- protolytic elimination of H2 from GeH4 + PH3 to form GeH3PH2 in the gas phase: transition-state theory with Eckart tunneling on ωB97M-V//ωB97X-D3(BJ) (remark: this method missed its lab check on rates) log10 rate constant (cm3 molecule-1 s-1, 100 °C, high-P limit) -47.5, log10 rate constant (cm3 molecule-1 s-1, 200 °C, high-P limit) -40.4, log10 rate constant (cm3 molecule-1 s-1, 300 °C, high-P limit) -35.5, log10 rate constant (cm3 molecule-1 s-1, 400 °C, high-P limit) -31.9
- adsorbed SiH(CH3)3 on Mo(110) with preadsorbed I at 5.3 atoms/nm², 1.12 nm² of surface per periodic cell: RPBE//rev-vdW-DF2 (remark: the same calculation in rev-vdW-DF2 missed its lab check on clean surfaces) adsorption energy E_ads (negative = bound) 0.19 eV
- gaseous ZnClI, name: chloroiodozinc: binary-encounter-Bethe (BEB) theory on G0W0 levels//ωB97X-D3(BJ) (remark: this method missed its lab check) maximum total electron-impact ionization cross section 11.4 Å²
- amorphous In2O3, In atom (bonded to 5 O at 2.00 to 2.25 Å), defect-free, quenched sample 7: r²SCAN (remark: such values missed their lab check, which had only other elements; a learned potential made the glass; the sign means little, as η is near 1) quadrupole coupling constant C_Q of ¹¹⁵In 240 MHz, quadrupole asymmetry parameter η 0.96
- clean GaSb(110), neutral Ge atom on Ga's site, 1.58 nm² cell: rev-vdW-DF2//r2SCAN+rVV10 (remark: r2SCAN+rVV10 missed its lab check) segregation energy from the sixth atomic layer to the top atomic layer, negative if favourable -0.43 eV, ΔE_seg(L6→L2), negative for favourable segregation -0.13 eV, E_seg (layer 6 → layer 3), negative if favorable -0.12 eV, E(layer 4) − E(layer 6) -0.02 eV
- bixbyite Y2O3, Zn replacing Y, charge +1, spin 1, on the Y site with 6 O at a mean 2.28 Å, about C2 symmetry, nucleus: O with 1 Zn at 2.17 Å and 3 Y at 2.32 to 2.38 Å, 2.94 Å from the atom with the most spin, mean of 2 alike: r2SCAN on HSE06 geometries (remark: a lower, rearranged state exists; in a test radical the isotropic part was over 25% off the all-electron value) ¹⁷O Fermi contact term -7.36 MHz, ¹⁷O anisotropic hfi parameter (A∥ − a)/2 4.29 MHz
- amorphous indium gallium zinc oxide with an atomic ratio of In:Ga:Zn = 1:3:2, O atom (neighbours Ga at 1.87 Å (which has 4 O), Zn at 1.88 Å (3 O), In at 2.07 Å (5 O); 3.83 Å from the defect) at an O vacancy (charge 0; the missing O was bonded to 2 In, 1 Ga and 1 Zn; nearest metals In at 1.8 Å, Zn at 1.9 Å, In at 2.3 Å, Zn at 3.2 Å and Ga at 3.2 Å): HSE06 ΔSCF on r2SCAN geometries (remark: not checked against measurements; a learned potential made the glass; includes a lasting rearrangement of the glass) O 1s binding energy relative to the average for oxygen in the defect-free film -0.36 eV
- gas-phase silyl group transfer between PtCl2(CO)2 and Si2Cl6 producing Pt(SiCl3)Cl(CO)2 and SiCl4: r2SCAN-D4//ωB97X-D3(BJ) (remark: not checked against measurements) ΔH_rxn at 298 K -109.4 kJ mol⁻¹
- O-site Cl dopant in amorphous InGaZnO (In/Ga/Zn = 4/2/3), at the oxygen site whose three bonds to indium measured 2.05, 2.10 and 2.11 Å before defect formation: HSE06 (remark: a learned potential made the glass; not checked against measurements; one site in one model; one of its charges may have a lower form; includes a lasting rearrangement of the glass; in a larger cell the conduction band may take its electrons) (-1/+1) thermodynamic transition level below the conduction band edge -0.96 eV
- SiO2 on Si(001) (model 3), Si atom (bonded to 1 H at 1.69 Å and 4 Si at 2.34 to 2.49 Å; bonded to the added H; 7.8 Å into the Si from the other interface) at interstitial H (charge -1; 8.9 Å into the Si from the interface) in a stack: r2SCAN ΔSCF on HSE06 geometries (remark: atoms' shifts narrowly missed their lab check; one small model of the interface; the frozen core made Si's shifts 12% too large in test molecules) XPS binding-energy shift of Si 2p from the same atom's defect-free value -0.44 eV
- SiH3Cl* → SiH3* + Cl* on Ni/Si-terminated NiSi(111) with 1.9 Me-amd per nm², 1.54 nm² cell, Me-amd: N,N'-dimethylacetamidinate: harmonic transition-state theory on r2SCAN+rVV10//rev-vdW-DF2 (remark: the same calculation in rev-vdW-DF2 missed its lab check on clean surfaces' barriers; the layer rearranges into a higher form than its reference, and a lower one may exist; the saddle has no imaginary mode on a rigid slab; the search may have missed a lower arrangement of the layer; a lower path, on which other bonds change too, may exist; the barrier may be too low, as DFT didn't follow the whole path; getting through the layer probably has a higher barrier) log10 of the reverse reaction rate per site in s⁻¹ at unit coverages and 300 °C 1.1
- oxygen vacancy near the a-HfO2/a-SiO2 interface, within non-crystalline SiO2, 0.8 Å from interface no. 1: HISS (remark: one site in one model; a nearby site is lower; a lower state of another sort isn't counted; the same calculation in HSE06 missed its lab check) defect level (+2/0) above E_V of a-HfO2 2.51 eV
- reaction Rh(cyclo[CCHCHCHCH])* → Rh* + cyclo[CCHCHCHCH]* on Si-terminated MnP-type RhSi(011) (axes b < a < c) precovered with 15.2 Si per nm², 1.58 nm² of surface per periodic cell: harmonic transition-state theory on r2SCAN+rVV10//rev-vdW-DF2 (remark: the same calculation in rev-vdW-DF2 missed its lab check on clean surfaces' barriers; the saddle has no imaginary mode on a rigid slab; the surface itself rearranges) log10 of the reverse reaction rate per site in s⁻¹ at unit coverages and 300 °C 3.5
- interstitial O in amorphous InGaZnO4, at a site where it rests at charge 0 as a peroxide ion, with O bonded to Ga at 2.04 Å, Zn at 2.16 Å, In at 2.27 Å, and O bonded to Ga at 2.06 Å, Ga at 2.15 Å, In at 2.42 Å: r²SCAN (remark: a learned potential made the glass; not checked against measurements, and a related check on crystals missed; the RPA puts such levels lower in energy; one site in one model; includes a lasting rearrangement of the glass) (-2/0) thermodynamic transition level below the conduction band edge 0.83 eV
- Si3N4 film on the Si(001) substrate, interstitial H (charge -1; 1.0 Å into the Si from the interface; nearest its centre are H at 0.0 Å, Si at 1.5 Å and N at 2.2 Å) in a stack: PBEsol on HSE06 geometries (remark: atoms' shifts narrowly missed their lab check; one small model of the interface) change in initial-state Si 2p binding energy caused by the defect at one atom 2.9 Å from its centre -0.26 eV, change in initial-state Si 2p binding energy caused by the defect at one atom 3.0 Å from its centre -0.04 eV, defect-induced Si 2p BE shift without final-state effects (one atom 3.1 Å from the defect center, lower signed value of the 2 site types there) -0.21 eV, initial-state Si 2p BE shift due to the defect for the atom with the higher of 2 distinct values 3.1 Å from its center 0.05 eV, change in initial-state Si 2p binding energy caused by the defect at one atom 3.2 Å from its centre -0.18 eV, change in initial-state Si 2p binding energy caused by the defect at one atom 3.3 Å from its centre -0.23 eV
- reaction AlCpCl* → AlCl* + (Cp)* on Al-terminated NiAl(100): RPBE//rev-vdW-DF2 (remark: an adsorbate's ring lies on the surface, and has nearly left its metal) E_TS − E_IS, with the adsorbed reactant as initial state 1.05 eV